DFT results

orthorhombic RhPd14Ag (space group Amm2) by r²SCAN -> largest on-site spin moment 1.364 μ_B
orthorhombic Sr4MoAlO8 (space group Cmmm), neutral O monovacancy (next to 1 Mo), 28-atom host supercell by HSE (remark: doubtful: differences from other cells or methods may come from unequal k-meshes, smearings or other settings) -> largest on-site spin moment 1.231 μ_B
MgGaVS3Se (space group Cm) by AM05 -> largest on-site spin moment 1.713 μ_B
Cs4RuO4 (space group I4/m), (100) surface, 4.3 Å film by r²SCAN (remark: not the ground state) -> largest on-site spin moment 1.123 μ_B
alpha-TeO2, Te-site Re, 1 out of 8 by HSE (remark: doubtful: the result may have an error that comes from the set-up or the analysis) -> largest on-site spin moment 1.708 μ_B
CrBO4 (space group I-4) by GGA-PBEsol -> largest on-site spin moment 0.936 μ_B
monoclinic KCr5Se8 (space group C2/m) by optPBE-vdW -> largest on-site spin moment 2.989 μ_B
MnPdTe4, (010) film, about 8 Å thick ({11-20} on the underlying hexagonal axes) by r²SCAN -> largest on-site spin moment 3.805 μ_B
rhombohedral Rb3WO3F3 (space group R3), O-site N, 1 out of 9 by r²SCAN (remark: doubtful: differences from other cells or methods may come from unequal k-meshes, smearings or other settings) -> largest on-site spin moment 0.611 μ_B
Pt3AgCu8, (001) thin film, roughly 13 Å in thickness, a {111} face of the cubic parent, outermost copper substituted with cobalt by HISS -> largest on-site spin moment 2.581 μ_B
RbCrVCl6 (space group P312), (11-20) surface, 6.2 Å film by HSE12s -> largest on-site spin moment 3.546 μ_B
TaRuO4 (space group I41md), (110) surface, 9.6 Å film by HSE -> largest on-site spin moment 0.702 μ_B
tetragonal Sc2FeS4 (space group I41/amd), neutral Sc monovacancy, 28-atom host supercell by HSEsol (remark: doubtful: the run may have ended in a false, metastable or unconverged electronic or spin state) -> largest on-site spin moment 3.834 μ_B
(10-10) hexagonal CoO surface (space group P63mc), 4.7-Å-thick slab by r²SCAN (remark: not the ground state) -> largest on-site spin moment 2.433 μ_B
tetragonal Zr2MnPt9 (space group P4/mmm), neutral interstitial N atom, 24-atom host supercell by HISS (remark: doubtful: the result may have an error that comes from the set-up or the analysis) -> largest on-site spin moment 4.081 μ_B
(001) triclinic Ca2MnN3 surface (space group P-1), 5.8-Å-thick slab by GGA-PBEsol -> largest on-site spin moment 0.615 μ_B
(110) monoclinic FeF2 surface (space group C2/m), 9.2-Å-thick slab by WC (remark: not the ground state) -> largest on-site spin moment 3.781 μ_B
tetragonal TaPO5 (space group P4/nmm), neutral P monovacancy, 28-atom host supercell by DD-RSH-CAM (remark: doubtful: differences from other cells or methods may come from unequal k-meshes, smearings or other settings) -> largest on-site spin moment 1.173 μ_B
tetragonal ZrTiSn (space group I4/mmm) by GAM (remark: doubtful) -> largest on-site spin moment 0.000 μ_B
delafossite YCuO2 (space group R-3m), Cu-site Ge, 1 out of 7 by HSE (remark: doubtful: the result may have an error that comes from the set-up or the analysis) -> largest on-site spin moment 0.089 μ_B
LaRuSbO6 (space group P312), (11-20) surface, 5.3 Å film by HSE -> largest on-site spin moment 0.885 μ_B
CdZnSiO4 (space group Cm), neutral Cd vacancy (6-fold site), 28-atom cell by BLYP+D3 -> largest on-site spin moment 0.262 μ_B
(010) orthorhombic Zr2VN3 surface (space group Immm), 8.9-Å-thick slab by GGA-PBEsol (remark: doubtful) -> largest on-site spin moment 0.064 μ_B
Ca2CrSbO6 (space group P21/c), (010) surface, 11.0 Å film by WC -> largest on-site spin moment 2.568 μ_B
triclinic Sc5Cu5O13 (space group P1) by r²SCAN -> largest on-site spin moment 0.595 μ_B
cubic double perovskite Sr2AlNbO6, Al-site Ge, 1 out of 4 by HLE17 -> largest on-site spin moment 0.237 μ_B
monoclinic CuCl4 (space group C2/m) by HSE06+D3(BJ) -> largest on-site spin moment 0.610 μ_B, median ħω of optical transitions 10.82 eV
trigonal Cs2RhF6 (space group P-3m1) by OFR2 -> largest on-site spin moment 0.699 μ_B
MgAl2O4 spinel, Al-site Mo, 1 out of 16 by r²SCAN (remark: doubtful: two programs disagree under PBEsol) -> largest on-site spin moment 1.917 μ_B
double perovskite Ba2CoReO6 by BEEF-vdW (remark: not the ground state) -> largest on-site spin moment 2.294 μ_B
RbMnO2 (space group P-1) by HLE16 (remark: not the ground state) -> largest on-site spin moment 4.032 μ_B
trigonal PbRuTeO6 (space group P312) by r²SCAN -> largest on-site spin moment 1.272 μ_B